Computed values

## the reaction Ru(Me-amd)2(CO)2* → Ru(CH3NC(CH3)NCH2)(Me-amd)(CO)2* + H* on Ru(0001) precovered with 12.6 Si per nm², 1.59 nm² cell, Me-amd: N,N'-dimethylacetamidinate
r²SCAN+rVV10//rev-vdW-DF2 results
remark: the same calculation in rev-vdW-DF2 missed its lab check on clean surfaces' barriers; the layer has a lower arrangement that the search missed; the surface itself rearranges; the search may have missed a lower arrangement of the layer; the clean surface was searched harder than the layer; it binds differently on the clean surface; the clean surface's cell may differ in width
coverage-induced shift of the transition-state energy from its clean-surface value, both relative to the gas phase: 4.54 eV

## unsupported 8-cation-layer HfO2 (011) slab cleaved from the centrosymmetric orthorhombic Pbcn phase, Miller indices referred to a 4.9 × 5.7 × 5.2 Å cell, 3 H2O adsorbed per 38 Å² surface cell on each side
LDA on r²SCAN+rVV10 geometries results
remark: not checked against measurements
energy above the monoclinic bulk (space group P21/c), with H2O referenced to the free molecule at 0 K: 38.6 meV per cation
energy of the parent bulk crystal relative to the bulk monoclinic (P21/c) phase: 184.9 meV per cation

## α-cristobalite SiO2(101) surface with 4.9 single silanol groups per nm², O atom (in F4HO2W; bonded to O and W) of the adsorbed product of the step O-WF5* + H2O2 → O-WF4(OOH)* + HF (earlier: WF6 binds at O-H and loses F as HF), at a coverage of 0.61/nm²
r²SCAN ΔSCF on r²SCAN+rVV10 geometries results
remark: not checked against measurements; the product may have lower forms
O 1s initial-state CLS relative to the O bonded to H and O in the free H2O2 molecule: 1.38 eV

## cubic diamond (carbon), Al substitutional next to a S substitutional, charge 0, spin 1/2, about Cs symmetry, nucleus: C with 4 C at 1.51 to 1.58 Å, 2.43 Å from the atom with the most spin, mean of 2 alike
r²SCAN on HSE06 geometries results
remark: in a test radical the isotropic part was over 25% off the all-electron value
¹³C Fermi contact term a: 27.1 MHz
anisotropic ¹³C HFC A_aniso (A∥ = A_iso + 2A_aniso): -0.83 MHz

## β-trisilicon tetranitride (space group P6_3/m, no. 176), Al replacing Si next to a Si antisite on the N site, charge +1, spin 1/2, on the N site with 3 Si at a mean 1.73 Å, about C1 symmetry, nucleus: N with 2 Si at 1.70 to 1.71 Å and 1 Al at 1.78 Å, 2.94 Å from the atom with the most spin
DD-PBE0 on HSE06 geometries results
remark: this charge is never the stable one
¹⁴N isotropic hyperfine coupling constant: 23.4 MHz
axial part b of the ¹⁴N hyperfine interaction (A∥ = a_iso + 2b): 4.12 MHz
Voronoi spin population of the atom: 0.082 electrons

## a-InGaZnO (In:Ga:Zn = 1:4:1), In atom (bonded to 6 O; 3.10 Å from the defect) at interstitial H (charge -1; as a hydroxyl; nearest metals Ga at 2.3 Å, Ga at 2.5 Å, Ga at 2.5 Å, Ga at 2.6 Å and Ga at 2.7 Å)
LAK on r²SCAN geometries results
remark: such values missed their lab check, which had only other elements; a learned potential made the glass; it may ionize in a larger cell; metals trap two of the electrons, and in HSE06 such forms are almost never as stable as charge +1
C_Q (e²qQ/h) of ¹¹⁵In: -82 MHz

## clean Si(111)-2×2 with adatoms, reaction Al(CH3)3(g) → Al(CH3)2* + CH3* (dissociative adsorption; Al(CH3)2 goes to the Si rest atom and CH3 to the Si adatom) at an adatom and the nearest rest atom (bare Si and bare Si), 1.54 nm² cell
RPBE//r²SCAN+rVV10 results
remark: r2SCAN+rVV10 missed its lab check on barriers
energy barrier measured from the adsorbed state: 0.21 eV
TS energy vs. separated reactants: -0.09 eV
reverse reaction barrier: 1.38 eV

## polar orthorhombic zirconium oxide, Nb replacing Zr, using elemental reference phases for the atomic chemical potentials
DFT-HSE06 results
remark: an unsure finite-size correction; a hybrid suits this metal reservoir poorly; not checked against measurements
formation energy (charge -5, Fermi level at VBM): 28.67 eV

## CH3C(CH2)NCH on the Ni/Si-terminated NiSi(010) surface (b < a < c setting)
r²SCAN+rVV10//rev-vdW-DF2 results
remark: the same calculation in rev-vdW-DF2 missed its lab check
energy of formation from CH4(g), NH3(g) and H2(g): 3.31 eV

## H2O attack on the Si-P bond of SiF3-PH2 (P-doped Si cluster model) in aqueous solution, leading to its cleavage, pure water, 3 explicit water molecules added, via the associative pathway
ωB97M-V/SMD//B3LYP-D4 results
remark: this method missed its lab check
Gibbs energy ΔG of the post-reactive complex relative to the reactants at infinite separation (25 °C): -56.0 kJ/mol

## reaction Cu(P(CH3)3)(acac)* → Cu(CH3C(O)CHC(CH2)O)(P(CH3)3)* + H* on Al-terminated θ-CuAl2(001) precovered with 1.6 acac per nm², 1.83 nm² cell, acac: acetylacetonate
harmonic transition-state theory on RPBE//rev-vdW-DF2 results
remark: the surface itself rearranges; an adsorbed state may be short-lived; it may split as it lands; may be too fast, as any rise to the separated fragments isn't counted
lg(k_fwd/s⁻¹) at 200 °C: -3.4
lg(k_fwd/s⁻¹) at 300 °C: -0.5
lg(k_fwd/s⁻¹) at 400 °C: 1.5

## hafnon (hafnium orthosilicate), F replacing O next to a Hf vacancy, spin-1/2 center with charge 0 and roughly C1 symmetry
PBEsol on HSE06 geometries results
remark: this charge is never the stable one
total fluorine spin population: 0.00 electrons
total hafnium spin population: -0.01 electrons
total oxygen spin population: 1.02 electrons
total silicon spin population: -0.01 electrons

## aluminium nitride, Ga replacing Al next to an Al vacancy, N↑ − N↓ equivalent to 2 μB at q = +1 and 3 μB at q = 0
DFT-HSE06 results
remark: may be a broken-symmetry spin state; such values missed their lab check
full width at half maximum of the emission band at 0 K for electron capture at charge +1: 0.44 eV
PL FWHM (0 K, hole capture, initial charge 0): 0.44 eV

## Br-covered Mo(100) at a coverage of 7.6 Br atoms/nm², starting from the clean surface, 0.79 nm² supercell
RPBE//r²SCAN+rVV10 results
remark: r2SCAN+rVV10 missed its lab check on level shifts; r2SCAN+rVV10's magnetism here may be an artefact
WF: 4.36 eV
Φ(modified) − Φ(unmodified): 0.45 eV

## OH-terminated amorphous Al2O3 (7.2 OH nm⁻²), C atom (bonded to 3 H and N; one of 6 alike) of intact adsorbed ZrCp(NMe2)3, at a coverage of 0.45/nm²
HSE06 ΔSCF on r²SCAN+rVV10 geometries results
remark: its lab check passed, but had no case like this; one small patch, and a learned potential made the glass; the surface is metastable, as it has a lower form; at best metastable, as a reacted form is lower; a bond of the surface opens
binding energy Eb of the carbon 1s level with respect to the vacuum level of the surface without adsorbates (calibrated to one measured line): 290.85 eV

## wurtzite GaN with Zn on 8.33% of the cation sites and Zr on 8.33% of the cation sites, (0001) film at +2% biaxial strain, one quasi-random Ga40Zn4Zr4N48 cell
DFT-PBEsol results
remark: the same calculation in r2SCAN+rVV10 missed its lab check
ε∞ perpendicular to c: 6.46
ε∞ (E ∥ c): 6.62

## SiGe (F-43m) with Tl on 1.56% of the Si sites (3.7×10²⁰ cm⁻³), ordered alloy, periodic array of neutral dopants, at the undoped r2SCAN lattice
DFT-r2SCAN results
remark: the same calculation in HSE06 missed its lab check
Δm*_opt/m*_opt due to SOC (undoped host, rigid bands, same p): 14 %

## Ir/Au(111) (single adatom, B step, triangular microfacet)
transition-state theory on r²SCAN+rVV10 results
remark: this method missed its lab check on barriers; the adatom is metastable, as it's lower once it enters or rearranges the surface; functionals disagree on its spin; the prefactor is assumed, and may be tenfold off
ledge-diffusion hop rate per path along the step bottom at 25 °C: 830 s⁻¹
ledge-diffusion hop rate per path along the step bottom at 100 °C: 64000 s⁻¹
ledge-diffusion hop rate per path along the step bottom at 250 °C: 9.1e+06 s⁻¹
ledge-diffusion hop rate per path along the step bottom at 400 °C: 1.4e+08 s⁻¹

## 4H-carborundum, vanadium replacing Si next to a C vacancy, 4H polytype, charge +2, spin 1/2, on the hexagonal site of C and the quasi-cubic site of Si, about Cs symmetry, nucleus: V with 3 C at 1.93 to 2.06 Å, part of the defect and with the most spin
DFT-HSE06 results
remark: transition-metal guests' couplings missed their lab check; the orbital term is left out, and may be large
isotropic part of the ⁵¹V A tensor: -64.3 MHz
axial anisotropy (A∥ − A_iso)/2 of the ⁵¹V hyperfine tensor: -82.6 MHz

## P diffusing inward at the Si-terminated C49-TiSi2(021) surface, axes a < c < b, 1.2 P atoms/nm², from its most stable site up to 2.37 Å deep to that 2.37 to 4.73 Å deep
rev-vdW-DF2 results
remark: not checked against measurements; the real surface would probably be partly covered by its own adatoms; a host atom moved far off its site; metastable, as a structure with a displaced host atom lies over 1 eV lower; the saddle leads to a state with a displaced host atom; not the effective barrier, as the route passes a lower minimum that would trap the atom
transition-state energy relative to the initial state, excluding zero-point energy: 1.95 eV

## aqueous conversion of [Ge(C2H4O2)(OH)3]⁻ (trigonal bipyramidal, singlet, ligand bound by 2 alcohol O) to [Ge(C2H5O2)(OH)4]⁻ (trigonal bipyramidal, singlet, ligand bound by 1 alcohol O, protonated at alcohol O), balanced by liquid water; ligand, in any protonation state: ethylene glycol
PBE0-D3(BJ)/SMD//B3LYP-D4 with no outer waters results
remark: not checked against measurements
standard free energy change ΔG° at 25 °C: 26.2 kJ/mol

## SiH4 on Rh(111) with 11.9 preadsorbed F atoms per nm², supercell area of 1.01 nm²
r²SCAN+rVV10//rev-vdW-DF2 results
remark: the slab's lower magnetic state isn't used; a rough estimate, and no saddle
molecular penetration barrier of the covering layer, gas-phase reference: 0.25 eV

## diffusion of the pair of substitutional S and a vacancy on Si sites along the (211) twin boundary in C11b MoSi2
DFT-PBEsol results
remark: not checked against measurements
migration energy barrier in the [1-20] direction: 1.51 eV
migration energy barrier in the [21-5] direction: 1.70 eV
lowest activation energy for migration along the boundary minus that in the bulk: 0.39 eV

## cubic trinickel aluminide (space group Pm-3m, no. 221), randomly located oxygen interstitial defects (O_i), 2.9 defects per 100 lattice sites, initialized ferromagnetically
LDA on PBEsol geometries results
remark: any ferromagnetism of this host is weak, and may not be real
average local moment magnitude: 0.05 μ_B
highest absolute value of the atom-resolved magnetic moments mi: 0.11 μ_B